Task: estimate the r2SCAN on HSE06 geometries result for a complex of Ba at the Hf position and a vacant O site in monoclinic HfO2 (charge -1, spin 1/2, on the O site with 3 Hf at a mean 2.08 Å, about C1 symmetry, nucleus: Ba with 8 O at 2.38 to 3.37 Å, part of the defect, 3.54 Å from the atom with the most spin) (remark: the isotropic part lacks core polarization).
Answer: isotropic ¹³⁷Ba hyperfine coupling a 441 MHz and anisotropic ¹³⁷Ba hyperfine parameter b (A∥ = a + 2b) 47.0 MHz